Simulation summary

Crystal  Symmetry  System  Functional  Result
BaRh2Sn  R-3m, rhombohedral  -  DFT (LDA)  density of states within about 0.2 eV of the Fermi level 0.732 states/eV per atom; mean Fermi velocity 4.194 10⁵ m/s
Mn5Ru  Amm2, orthorhombic  -  v2-sregTM  density of states within about 0.2 eV of the Fermi level 1.251 states/eV per atom
Al2CoNi  Pmma, orthorhombic  -1% biaxial strain in the (010) plane  vdW-DF-cx  density of states within about 0.2 eV of the Fermi level 0.601 states/eV per atom
TaAg  P4/nmm  -  r²SCAN+SOC  density of states within about 0.2 eV of the Fermi level 0.787 states/eV per atom
Co4Cu  I4/m  on the lattice of Ir4Cu  DFT-r2SCAN  density of states within about 0.2 eV of the Fermi level 0.936 states/eV per atom; spin polarisation near the Fermi level -70.38 %; largest spin moment on one atom 2.060 μB
FSSm  P4/nmm, tetragonal  at 16 GPa  r²SCAN+SOC  density of states within about 0.2 eV of the Fermi level 0.830 states/eV per atom; largest spin moment on one atom 4.901 μB; largest orbital moment on one atom, in size 0.467 μB
C4NbW2Zr  C2/m, monoclinic  -  mBEEF  density of states within about 0.2 eV of the Fermi level 0.247 states/eV per atom
AlFeMnW  F-43m, cubic  -  WC  density of states within about 0.2 eV of the Fermi level 0.262 states/eV per atom; mean Fermi velocity 2.197 10⁵ m/s
1T-PdSe2  P-3m1  started as C2/m  BLYP  density of states within about 0.2 eV of the Fermi level 0.411 states/eV per atom; mean Fermi velocity 5.402 10⁵ m/s
Ag2Ge3  P63/mmc  -  DFT-PBEsol  density of states within about 0.2 eV of the Fermi level 0.441 states/eV per atom
BaCu2P2  P4/nmm  -  LDA+SOC  density of states within about 0.2 eV of the Fermi level 0.385 states/eV per atom
GaHf6NSc  F-43m, cubic  -  LAK  density of states within about 0.2 eV of the Fermi level 1.073 states/eV per atom